First-principles data

Task: estimate the PBE result for CoCu$_{3}$P$_{10}$Sn (#160).
Answer: lattice constant a 7.242 Å and lattice constant c 17.81 Å

Q: What does PW91 give for a 2D sheet of GeI$_{4}$Mg?
A: The ionization energy is 5.81 eV.

Task: estimate the SevenNet-l3i5 (machine-learned potential) result for NiRuSi$_{4}$ (#123) (+3% (110) biaxial strain) (remark: doubtful: it relaxed to a cell whose proportions differ from the given one's by over 8%).
Answer: energy relative to the unstrained cell 10.39 meV/atom and mean in-plane stress, positive in tension 4.280 GPa

Task: estimate the PBE result for In2Ga2PSbAs2 (C2) (+1% uniaxial strain along [010]).
Answer: calculated band gap 0.00 eV